formula	case	method	remark	result
surface step MoO(C2H5)Cl2* + H* → MoOCl2* + C2H6* on the (110) face of molybdenum	-	harmonic transition-state theory on rev-vdW-DF2	this method missed its lab check on barriers; the saddle is only one stage's, and another may be higher; DFT didn't follow the whole path	log10 of the forward rate constant in s⁻¹ (200 °C, per site at unit coverages) -1.9; log10 of the forward rate constant in s⁻¹ (300 °C, per site at unit coverages) 0.7; log10 of the forward rate constant in s⁻¹ (400 °C, per site at unit coverages) 2.5; log10 of the backward rate constant in s⁻¹ (300 °C, per site at unit coverages) 4.0
the reaction Rh(CH3C(O)CHC(CH2)O)(acac)2* → Rh(acac)2* + CH3C(O)CHC(CH2)O* on Rh(111) precovered with 15.9 Si per nm²	1.57 nm² cell, acac: acetylacetonate	harmonic transition-state theory on r²SCAN+rVV10//rev-vdW-DF2	the same calculation in rev-vdW-DF2 missed its lab check on clean surfaces' barriers; the saddle has no imaginary mode on a rigid slab; the saddle is mainly another motion than the bond's breaking; the slab's lower magnetic state isn't used	log10 of the forward rate constant in s⁻¹ (200 °C) 11.6; log10 of the forward rate constant in s⁻¹ (300 °C) 11.8; log10 of the forward rate constant in s⁻¹ (400 °C) 11.9; log10 of the backward rate constant in s⁻¹ (300 °C, per site at unit coverages) -10.7
the reaction Al(CH3)2* + RuCl2(CO)3* → Al(CH3)2Cl* + RuCl(CO)3* on Ru(0001)	-	harmonic transition-state theory on RPBE//rev-vdW-DF2	only an estimate, as no saddle converged	log10 of the forward rate constant in s⁻¹ (200 °C, per site at unit coverages) 5.6; log10 of the forward rate constant in s⁻¹ (300 °C, per site at unit coverages) 6.6; log10 of the forward rate constant in s⁻¹ (400 °C, per site at unit coverages) 7.3; log10 of the backward rate constant in s⁻¹ (300 °C, per site at unit coverages) 8.2
the reaction iPr-amd* + H2O* → HiPr-amd* + OH* on Co(0001)	HiPr-amd: N,N'-diisopropylacetamidine, iPr-amd: N,N'-diisopropylacetamidinate	harmonic transition-state theory on optB88-vdW//rev-vdW-DF2	the same calculation in rev-vdW-DF2 missed its lab check on barriers	log10 of the forward rate constant in s⁻¹ (200 °C, per site at unit coverages) 8.4; log10 of the forward rate constant in s⁻¹ (300 °C, per site at unit coverages) 8.8; log10 of the forward rate constant in s⁻¹ (400 °C, per site at unit coverages) 9.1; log10 of the backward rate constant in s⁻¹ (300 °C, per site at unit coverages) 8.7
dissociation of adsorbed Ir(CH2CHCHCH2) into adsorbed Ir(CH2CHCCH2) and H on Ir(211)	-	harmonic transition-state theory on rev-vdW-DF2	this method missed its lab check on barriers	log10 of the forward rate constant in s⁻¹ (200 °C) 5.8; log10 of the forward rate constant in s⁻¹ (300 °C) 7.0; log10 of the forward rate constant in s⁻¹ (400 °C) 7.8; log10 of the backward rate constant in s⁻¹ (300 °C, per site at unit coverages) 7.3
reaction CH* → C* + H* on Si/Ti-terminated C54-TiSi2(131) (axes a < b < c)	-	harmonic transition-state theory on optB88-vdW//rev-vdW-DF2	the same calculation in rev-vdW-DF2 missed its lab check on barriers	log10 of the forward rate constant in s⁻¹ (200 °C) -2.8; log10 of the forward rate constant in s⁻¹ (300 °C) 0.0; log10 of the forward rate constant in s⁻¹ (400 °C) 1.9
the reaction AlH(CH3)2* → AlH(CH3)* + CH3* on Al-terminated RuAl(100) precovered with 22.3 Ru per nm²	1.07 nm² cell	harmonic transition-state theory on r²SCAN+rVV10//rev-vdW-DF2	the same calculation in rev-vdW-DF2 missed its lab check on clean surfaces' barriers; a bond is so stretched that an adsorbate may be little more than its pieces; the program warned about an electronic state; an adsorbed state may be short-lived; it may split as it lands; the barrier may be far too high, as the path may not begin at the reactant's lowest pose; the layer is metastable; may be too fast, as any rise to the separated fragments isn't counted; further bonds break past the saddle	log10 of the forward rate constant in s⁻¹ (200 °C) 9.1; log10 of the forward rate constant in s⁻¹ (300 °C) 9.7; log10 of the forward rate constant in s⁻¹ (400 °C) 10.2
SiCl3I* → SiCl2I* + Cl* on the Si-terminated tetragonal MoSi2(112) surface	-	harmonic transition-state theory on optB88-vdW//rev-vdW-DF2	the same calculation in rev-vdW-DF2 missed its lab check on barriers	log10 of the forward rate constant in s⁻¹ (200 °C) 7.1; log10 of the forward rate constant in s⁻¹ (300 °C) 8.2; log10 of the forward rate constant in s⁻¹ (400 °C) 9.0; log10 of the backward rate constant in s⁻¹ (300 °C, per site at unit coverages) -5.3; log10 of the reaction probability per collision from the gas (300 °C) -3.4
decomposition of adsorbed CC(O)O to adsorbed CO2 and adsorbed atomic carbon on the Cu(111) surface	-	harmonic transition-state theory on r²SCAN+rVV10//rev-vdW-DF2	the same calculation in rev-vdW-DF2 missed its lab check on barriers	log10 of the forward rate constant in s⁻¹ (200 °C) 5.4; log10 of the forward rate constant in s⁻¹ (300 °C) 6.9; log10 of the forward rate constant in s⁻¹ (400 °C) 7.9; log10 of the backward rate constant in s⁻¹ (300 °C, per site at unit coverages) 8.9
cyclo[CH(SiI2)CHCHCHCH]* ⟶ cyclo[CH(SiI)CHCHCHCH]* + I* on TaSi2(10-12) with Si termination	-	harmonic transition-state theory on rev-vdW-DF2	this method missed its lab check on barriers; the surface itself rearranges	log10 of the forward rate constant in s⁻¹ (200 °C) 10.2; log10 of the forward rate constant in s⁻¹ (300 °C) 10.6; log10 of the forward rate constant in s⁻¹ (400 °C) 10.9; log10 of the backward rate constant in s⁻¹ (300 °C, per site at unit coverages) 6.8
SiH3F* → SiH3* + F* on the Si-terminated NbSi2(10-12) surface	-	harmonic transition-state theory on rev-vdW-DF2	this method missed its lab check on barriers	log10 of the forward rate constant in s⁻¹ (200 °C) 7.1; log10 of the forward rate constant in s⁻¹ (300 °C) 8.1; log10 of the forward rate constant in s⁻¹ (400 °C) 8.8; log10 of the backward rate constant in s⁻¹ (300 °C, per site at unit coverages) 7.3; log10 of the reaction probability per collision from the gas (300 °C) -0.4
SiCl2* → SiCl* + Cl* on the Si-terminated CoSi2(111) surface	-	harmonic transition-state theory on rev-vdW-DF2	this method missed its lab check on barriers	log10 of the forward rate constant in s⁻¹ (200 °C) 5.3; log10 of the forward rate constant in s⁻¹ (300 °C) 6.7; log10 of the forward rate constant in s⁻¹ (400 °C) 7.6; log10 of the backward rate constant in s⁻¹ (300 °C, per site at unit coverages) 7.2; log10 of the reaction probability per collision from the gas (300 °C) 0.0